According to HSE, Rb2Ce2S5 in Cmce, #64 has a calculated minimum direct band gap of 1.46 eV. At the r2SCAN+U level, MoF3 in Pm-3m, #221 shows a calculated minimum direct band gap of 4.17 eV.